{"compound": "4H-SiC", "system": "Al_Si, Si(h) site, total magnetization 1 μ_B (q = 0) and 0 μ_B (q = -1)", "method": "HISS", "remark": "from an extrapolated curve; such barriers missed their lab check, and real ones can be far lower", "Marcus hole-capture barrier, q = -1 [eV]": 0.02}
{"compound": "ordered Hf₀.₅Zr₀.₅O₂", "space_group": "Pc", "system": "Y_Zr-V_O complex, O site, 1 Hf + 2 Zr neighbours at a mean 2.11 Å, net moment 0 μB at charge +1 and 1 μB at charge 0", "method": "HSE06", "remark": "such barriers missed their lab check, and real ones can be far lower", "Marcus barrier for conduction-band electron capture by the +1 charge state [eV]": 0.07}
{"compound": "monoclinic HfO₂", "system": "Wᵢ, total magnetic moment 0 μB for q = +2 and 1 μB for q = +1", "method": "DD-r2SCAN", "remark": "a lower electronic state was found; other motions may carry the capture; the host also self-traps holes; such barriers missed their lab check, and real ones can be far lower", "Marcus hole-capture barrier, q = +1 [eV]": 1.52}
{"compound": "wurtzite GaN", "space_group": "P63mc", "system": "Li on Ga's site next to interstitial F, net spin 0 μB at charge -1 and 1 μB at charge -2", "method": "HISS", "remark": "a lower electronic state was found; one vibration describes it poorly; from an extrapolated curve; such barriers missed their lab check, and real ones can be far lower", "Marcus barrier for conduction-band electron capture by the -1 charge state [eV]": 0.31, "Marcus hole-capture barrier, q = -2 [eV]": 0.11}
{"compound": "α-quartz SiO2", "space_group": "P3221", "system": "P on Si's site next to interstitial O, net spin 1 μB at charge 0 and 0 μB at charge -1, in a metastable form at charge 0", "method": "DD-r2SCAN", "remark": "such barriers missed their lab check, and real ones can be far lower", "Marcus barrier for conduction-band electron capture by the 0 charge state [eV]": 1.44, "Marcus hole-capture barrier, q = -1 [eV]": 0.60}
{"compound": "GaAs", "system": "O_As-V_As complex, overall spin moment 0 μB when the defect charge is +2, 1 μB when it is +1, metastable arrangement when it is +2", "method": "HSE06", "remark": "one charge is never the lowest (negative U); one vibration describes it poorly; such barriers missed their lab check, and real ones can be far lower", "Marcus barrier for conduction-band electron capture by the +2 charge state [eV]": 0.10, "classical activation energy for hole capture at charge +1, from the CC diagram [eV]": 0.01, "Marcus hole-capture barrier, q = +1 [eV]": 0.00}
{"compound": "rutile GeO2", "space_group": "P42/mnm", "system": "Ni on Ge's site, net spin 0 μB at charge 0 and 1 μB at charge -1", "method": "HISS", "remark": "such barriers missed their lab check, and real ones can be far lower", "Marcus barrier for conduction-band electron capture by the 0 charge state [eV]": 1.54, "classical activation energy for hole capture at charge -1, from the CC diagram [eV]": 0.03, "Marcus hole-capture barrier, q = -1 [eV]": 0.02}
{"compound": "monoclinic ZrO₂", "space_group": "P2₁/c", "system": "Cᵢ, overall spin moment 1 μB when the defect charge is -1, 0 μB when it is -2, metastable arrangement when it is -1", "method": "HSE06", "remark": "one charge is never the lowest (negative U); the host also self-traps holes; such barriers missed their lab check, and real ones can be far lower", "Marcus hole-capture barrier, q = -2 [eV]": 1.02}
{"compound": "InGaZnO4", "space_group": "P2/m", "system": "Zn on Ga's site next to a vacancy of Ga, with its cations ordered, net spin 0 μB at charge -2 and 1 μB at charge -3, in a metastable form at charge -2", "method": "HISS", "remark": "one charge is never the lowest (negative U); may be a broken-symmetry spin state; a lower electronic state was found; the pair isn't bound at some charges; the carrier's state changes on the way, so the curve is extrapolated; the carrier changes its orbital on the way; such barriers missed their lab check, and real ones can be far lower", "Marcus barrier for conduction-band electron capture by the -2 charge state [eV]": 0.08}
{"compound": "CdTe", "system": "Os_Cd, total magnetic moment 1 μB for q = +1 and 2 μB for q = 0", "method": "DD-r2SCAN", "remark": "the spin is unsure; such barriers missed their lab check, and real ones can be far lower", "Marcus barrier for conduction-band electron capture by the +1 charge state [eV]": 0.29, "Marcus hole-capture barrier, q = 0 [eV]": 0.51}
{"compound": "hexagonal La₂O₃", "space_group": "P-3m1", "system": "Cr_La, total magnetic moment 2 μB for q = +1 and 3 μB for q = 0", "method": "HSE06", "remark": "such barriers missed their lab check, and real ones can be far lower", "Marcus barrier for conduction-band electron capture by the +1 charge state [eV]": 0.08}
{"compound": "Si", "system": "Ge_Si-Pt_Si complex, total magnetic moment 0 μB for q = 0 and 1 μB for q = -1", "method": "HSE06", "remark": "the spin is unsure; the pair isn't bound at some charges; the carrier changes its orbital on the way; such barriers missed their lab check, and real ones can be far lower", "Marcus barrier for conduction-band electron capture by the 0 charge state [eV]": 0.01}